DFT results

## Ni3PtFeMn in P4mm
r2SCAN results
magnetic moment: 1.51 μB/atom

## TiCoNi2Al4 in P4/mmm, Mg substituting for Ti, 1 in 4
HSE06 results
density of states N(E) averaged over approximately E_F ± 0.4 eV: 0.310 states/eV per atom

## Bi8Pd3Pt in R-3, (0001) slab, 3.9 Å film
r2SCAN results
theoretical band gap E_g: 0.00 eV

## ordered PtS0.8SeTe0.2 in P3m1, neutral vacancy on the platinum sublattice (V_Pt) (site 2 of 5), 45-atom cell
r²SCAN+D3(BJ) results
density of states N(E) averaged over approximately E_F ± 0.4 eV: 0.283 states/eV per atom

## ordered Mg0.5Zn2.5Hf2 in P4/mmm
PET-MAD-S 1.6 (machine-learned potential) results
remark: doubtful: it relaxed to a cell whose proportions differ from the given one's by over 8%
G_VRH: 30.99 GPa
Young's modulus (Voigt–Reuss–Hill average): 84.08 GPa
stiffness matrix element C11: 132.3 GPa
stiffness matrix element C12: 71.54 GPa
stiffness matrix element C13: 92.75 GPa
stiffness matrix element C33: 102.0 GPa

## TiZr4HfN6 in P4mm, selenium-for-nitrogen substitution (Se_N) (site 6 of 6), 1 in 24
r2SCAN results
remark: doubtful
ΔE_sub: 4.82 eV

## CdI2-type zirconium ditelluride, titanium-for-zirconium substitution (Ti_Zr), 25% Ti
r²SCAN+D3(BJ) results
density of states N(E) averaged over approximately E_F ± 0.4 eV: 0.312 states/eV per atom

## PbMnTeO6 in P312, (11-20) slab, 7.7 Å film
HISS results
remark: not the ground state
largest on-site spin moment: 2.768 Bohr magnetons

## In7AlP4As4 in Pm, neutral In vacancy (site 5 of 7), 32-atom cell, from the pure elements
LDA results
remark: doubtful: it includes the strain energy of another functional's geometry
formation energy E_f: 3.76 eV

## Y2PtSi in P21/m, (001) surface, 14.6 Å film
HSEsol+SOC results
density of states N(E) averaged over approximately E_F ± 0.2 eV: 0.239 states/eV per atom

## Sn3Co2Y3 in P-1, bismuth-for-tin substitution (Bi_Sn) (3-fold site), 1 in 12
HSE06 results
ΔE_sub: 0.50 eV

## MgScPt4Si2 in Amm2, neutral Pt-on-Si antisite (6-fold site), 24-atom cell
HSE06 results
density of states N(E) averaged over approximately E_F ± 0.4 eV: 0.293 states/eV per atom

## W3V2Ta in P4/mmm
r2SCAN results
mean atomic volume: 15.2 A^3/atom

## LiTl2TiCl6 in R-3
PBEsol results
remark: without LO-TO splitting
maximum zone-center phonon frequency (no LO-TO splitting): 314 1/cm

## Ru3GeSi2 in P4/mmm, (110) surface, 8.3 Å film
r2SCAN results
vacuum work function: 4.87 eV

## NiNbB2 in Pnma
PBEsol results
theoretical band gap E_g: 0.00 eV

## AlZn2Te4 in P-42m, manganese-for-zinc substitution (Mn_Zn), 1 in 8
PBEsol+DMFT results
largest screened d-shell local moment in the paramagnetic phase: 4.047 Bohr magnetons
max. instantaneous d moment: 4.135 Bohr magnetons

## Zr3S3Se2Te in Cm, free-standing 2D crystal, 2 layers
HSE06+D3 results
theoretical band gap E_g: 0.58 eV

## Fe5Sb4 in I4/m
r2SCAN results
density of states N(E) averaged over approximately E_F ± 0.2 eV: 0.700 states/eV per atom
spin polarization around the Fermi energy: -42.21 %
largest on-site spin moment: 2.627 Bohr magnetons

## FePt6Pd in P4/mmm, neutral Pd vacancy, 32-atom cell, from the pure elements
r2SCAN results
formation energy E_f: 1.04 eV

## KH4F5 in I4_1/a, sodium-for-potassium substitution (Na_K), 1 in 4
HSE06 results
length of lattice vector a: 6.276 Å
c-axis lattice parameter: 12.87 Å
average of the 8 shortest interatomic distances from the doping site: 2.537 Å
volumetric strain based on volume per atom: -5.333 %

## AlSc2Y2N5 in C2/m, (110) slab, 12.1 Å film
HISS results
theoretical direct band gap: 1.657 eV

## ZnRhSr in P4/nmm
PBEsol results
stiffness matrix element C33: 39.30 GPa
stiffness matrix element C44: 14.18 GPa
ν_H: 0.258
longitudinal wave velocity of the polycrystalline aggregate: 3.306 km/s
aggregate shear-wave velocity V_S: 1.889 km/s
θ_D from the mean sound velocity: 220.2 K

## AlCoLa in Pbcm, (100) slab, 16.7 Å film
r²SCAN+rVV10 results
density of states N(E) averaged over approximately E_F ± 0.2 eV: 0.718 states/eV per atom

## MoSSe, phosphorus-for-selenium substitution (P_Se) in a sheet, 1 in 12
HISS results
CBM depth below vacuum: 5.23 eV

## Ni3Fe2Mn in P4/nmm, (101) slab, 9.9 Å film
r2SCAN results
magnetic moment: 2.04 μB/atom

## InTi3 in Pmmn
HSE06 results
remark: doubtful: it includes the strain energy of another functional's geometry
ΔE_f: -0.15 eV/atom

## BiIn2Ni2 in P3m1, silicon-for-bismuth substitution (Si_Bi), 1 in 6
r2SCAN results
remark: doubtful
ΔE_sub: -0.74 eV

## calcium titanate-type magnesium aluminum oxide, carbon-for-oxygen substitution (C_O) (next to 3 Al), 6.25% C
HSE06 results
length of lattice vector a: 2.818 Å
lattice parameter b: 9.192 Å
c-axis lattice parameter: 9.393 Å
average of the 3 shortest interatomic distances from the doping site: 2.032 Å
volumetric strain based on volume per atom: 2.378 %

## NiRh4Ca2B4 in Fmmm, hafnium-for-calcium substitution (Hf_Ca), 1 in 8
vdW-DF2 results
density of states N(E) averaged over approximately E_F ± 0.4 eV: 0.251 states/eV per atom

## Li4Ba2SrCaBi4 in C2/m
HSE06 results
theoretical band gap E_g: 0.79 eV

## TaHf2SSe5 in Cm, free-standing 2D crystal, 1 layer
r²SCAN+D3(BJ) results
density of states N(E) averaged over approximately E_F ± 0.2 eV: 0.315 states/eV per atom